Crystal  Space group  System  Functional  Remark  Result
Pt1 S5 Ta1  Cmcm, #63  hole-type charge carriers  r2SCAN + spin-orbit coupling  The undoped crystal's own electrons and holes change the coefficient by 10 μV/K or more up to 10²⁰ per cm³ at 300 K, up to 10²¹ at 600 K and up to 10²¹ at 900 K, and the second set's often at heavier doping and lower temperature too. Those values hang on the overlap, and on giving electrons and holes the same relaxation time. r2SCAN can close a real gap. HSE06 gives these bands no gap  Seebeck coefficient at 900 K and a carrier concentration of 1e+18 cm⁻³ 5 μV/K; Seebeck coefficient at 900 K and a carrier concentration of 1e+20 cm⁻³ 6 μV/K
As2 Ge5 Te8  P-3m1, #164  hole-type charge carriers  HSE06 + spin-orbit coupling  -  Seebeck coefficient at 900 K and a carrier concentration of 1e+18 cm⁻³ 115 μV/K; Seebeck coefficient at 900 K and a carrier concentration of 1e+19 cm⁻³ 152 μV/K; Seebeck coefficient at 900 K and a carrier concentration of 1e+20 cm⁻³ 213 μV/K
Ca4SiN4  P21/c  electrons  r2SCAN + spin-orbit coupling  -  Seebeck coefficient at 900 K and a carrier concentration of 1e+21 cm⁻³ -51 μV/K
Ba1 Bi2 Ca1 Mg1  Cmc21, #36  mobile electrons  r2SCAN + spin-orbit coupling  The undoped crystal's own electrons and holes change the coefficient by 10 μV/K or more up to 10¹⁸ per cm³ at 300 K, up to 10¹⁹ at 600 K and up to 10²⁰ at 900 K, and the second set's often at heavier doping and lower temperature too. Those values hang on the gap, and on giving electrons and holes the same relaxation time. r2SCAN usually makes a gap too narrow. HSE06 gives these bands a gap of 0.11 eV  Seebeck coefficient at 900 K and a carrier concentration of 1e+18 cm⁻³ -17 μV/K
In4 Pb1 Sr3  Cmcm, #63  mobile electrons  r2SCAN + spin-orbit coupling  The undoped crystal's own electrons and holes change the coefficient by 10 μV/K or more up to 10²¹ per cm³ at 300 K, up to 10²¹ at 600 K and up to 10²¹ at 900 K, and the second set's often at heavier doping and lower temperature too. Those values, of which some even have their sign reversed, hang on the overlap, and on giving electrons and holes the same relaxation time. r2SCAN can close a real gap. HSE06 gives these bands no gap  Seebeck coefficient at 900 K and a carrier concentration of 1e+18 cm⁻³ 3 μV/K; Seebeck coefficient at 900 K and a carrier concentration of 1e+19 cm⁻³ 3 μV/K; Seebeck coefficient at 900 K and a carrier concentration of 1e+20 cm⁻³ 1 μV/K
Sr2Ag2ZrS5  C2/m  holes  r2SCAN + spin-orbit coupling  The undoped crystal's own electrons and holes change the coefficient by 10 μV/K or more up to 10¹⁸ per cm³ at 600 K and up to 10¹⁹ at 900 K, and the second set's often at heavier doping and lower temperature too. Those values, of which some even have their sign reversed, hang on the gap, and on giving electrons and holes the same relaxation time. r2SCAN usually makes a gap too narrow. HSE06 gives these bands a gap of 1.16 eV  Seebeck coefficient at 900 K and a carrier concentration of 1e+18 cm⁻³ -20 μV/K
S2 Sn1  Fd-3m, #227  hole-type charge carriers  HSE06 + spin-orbit coupling  -  Seebeck coefficient at 900 K and a carrier concentration of 1e+18 cm⁻³ 854 μV/K; Seebeck coefficient at 900 K and a carrier concentration of 1e+19 cm⁻³ 656 μV/K; Seebeck coefficient at 900 K and a carrier concentration of 1e+20 cm⁻³ 457 μV/K; Seebeck coefficient at 900 K and a carrier concentration of 1e+21 cm⁻³ 260 μV/K
Bi2 Ge3 Te6  R-3m, #166  hole-type charge carriers  HSE06 + spin-orbit coupling  -  Seebeck coefficient at 900 K and a carrier concentration of 1e+18 cm⁻³ 120 μV/K; Seebeck coefficient at 900 K and a carrier concentration of 1e+19 cm⁻³ 166 μV/K; Seebeck coefficient at 900 K and a carrier concentration of 1e+21 cm⁻³ 115 μV/K